Calculated properties

When an adlayer of dmbd on Al/Ru-terminated RuAl(110) (1.01 nm² cell, dmbd: 2,3-dimethylbutadiene) is calculated with rev-vdW-DF2 (remark: not checked against measurements), the mean adsorption energy per adsorbate (negative if bound) (1.0 per nm²) is -2.27 eV, the mean adsorption energy per adsorbate (negative if bound) (2.0 per nm²) is -1.87 eV and the mean adsorption energy per adsorbate (negative if bound) (3.0 per nm²) is -1.40 eV.
We ran optB88-vdW//rev-vdW-DF2 on an adlayer of chd on Ir(100) (1.19 nm² cell, chd: 1,3-cyclohexadiene) (remark: not checked against measurements) and found that its mean adsorption energy per adsorbate (negative if bound) (0.8 per nm²) is -2.85 eV, its mean adsorption energy per adsorbate (negative if bound) (1.7 per nm²) is -2.83 eV, its mean adsorption energy per adsorbate (negative if bound) (2.5 per nm²) is -2.41 eV and its mean adsorption energy per adsorbate (negative if bound) (3.4 per nm²) is -2.24 eV.